First-principles data

- added Ir atom in a-Y2O3, defect charge +2, EF at mid-gap, mean over cells (lowest-energy site in each): HSE06 on r2SCAN geometries (remark: not checked against measurements; a learned potential made the glass; the glass settled further in some cells) solution energy relative to a free Ir atom -5.05 eV
- added Ta atom in a-Zr41Si11N48, relaxation started from the biggest holes in the network, averaged over sites: RPBE on r2SCAN geometries (remark: not checked against measurements; a learned potential made the glass; the glass settled further at some sites) solution energy with bulk tantalum as the reference state 0.59 eV
- Si2W in I4/mmm, No. 139, Pd_W, chemical potentials bounded by the elemental phases or spontaneous vacancy formation, competing compounds not considered: RPBE on r2SCAN geometries (remark: not checked against measurements; may not be converged with the cell's size) Pd impurity formation energy in the W-rich limit, referenced to bulk Pd 1.74 eV, Pd impurity formation energy in the Si-rich limit, referenced to bulk Pd 0.83 eV
- a-SiOₓ, x = 1.5, with a single W interstitial, defect charge +2, EF at mid-gap, mean over cells (lowest-energy site in each): HSE06 on r2SCAN geometries (remark: not checked against measurements; the glass is a bond-switching model; the glass settled further in some cells) solution energy relative to a free W atom -0.63 eV